Formula & Space group & Case & Functional & Remark & Result \\
\hline
cubic AgBC4N4 & P-43m & -2% uniaxial strain along [001] & SevenNet-l3i5 (machine-learned potential) & - & energy relative to the unstrained cell 0.211 meV/atom; uniaxial stress, positive in tension -0.174 GPa \\
trigonal ZnBeS2 & P3m1 & -2% uniaxial strain along [1-100] & PBEsol & - & energy relative to the unstrained cell 2.638 meV/atom; uniaxial stress, positive in tension -2.328 GPa \\
rhombohedral ordered CdS0.4Se0.6 & R3m & +1% biaxial strain in the (0001) plane & PBEsol & - & energy relative to the unstrained cell 1.498 meV/atom; mean in-plane stress, positive in tension 0.895 GPa \\
CsRbLa2O4 & P-6m2 & +1.5% biaxial strain in the (0001) plane & PBEsol & - & energy relative to the unstrained cell 5.273 meV/atom; mean in-plane stress, positive in tension 2.785 GPa \\
monoclinic Cu2AgFrSe2 & C2/m & -1% biaxial strain in the (010) plane & r2SCAN+D3(BJ) & - & energy relative to the unstrained cell 0.707 meV/atom; mean in-plane stress, positive in tension -0.381 GPa \\
trigonal ZrTlLiF6 & P312 & -3% biaxial strain in the (0001) plane & r2SCAN & - & energy relative to the unstrained cell 5.390 meV/atom; mean in-plane stress, positive in tension -1.740 GPa \\
rutile GeO2 & P42/mnm & +5.4% shear strain between [001] and [100] & r2SCAN & - & energy relative to the unstrained cell 13.37 meV/atom; shear stress 8.490 GPa \\
trigonal ordered Sc0.5Ga0.5N & P3m1 & -4.5% uniaxial strain along [1-100] & r2SCAN & - & energy relative to the unstrained cell 15.32 meV/atom; uniaxial stress, positive in tension -8.155 GPa \\
antifluorite Li2O & - & -3% biaxial strain in the (110) plane & rigid-ion Morse (force field) & - & energy relative to the unstrained cell 10.72 meV/atom; mean in-plane stress, positive in tension -7.141 GPa \\
CV2 & P-3m1 & +2.4% uniaxial strain along [11-20] & GFN1-xTB (tight binding) & - & energy relative to the unstrained cell 4.200 meV/atom; uniaxial stress, positive in tension 4.660 GPa \\
rhombohedral In2O3 & R-3 & +1.5% shear strain between [11-20] and [1-100] & MACE-MPA-0+D3(BJ) (machine-learned potential) & - & energy relative to the unstrained cell 0.694 meV/atom; shear stress 1.077 GPa \\
trigonal Al3Ga3P2Sb4 & P3m1 & +1.5% uniaxial strain along [11-20] & HSE06 & doubtful: the k-mesh, or the interpolation on it, may be too coarse & energy relative to the unstrained cell 2.144 meV/atom; uniaxial stress, positive in tension 1.657 GPa \\